Cu6AgAu5(001) slab (C2/m) by the study of adsorption in HSE06 (starting from r2SCAN's structures) => O adsorption energy (HSE06) 2.10 eV, OH adsorption energy (HSE06) 0.79 eV, difference in adsorption energy (O minus OH) at the HSE06 level 1.30 eV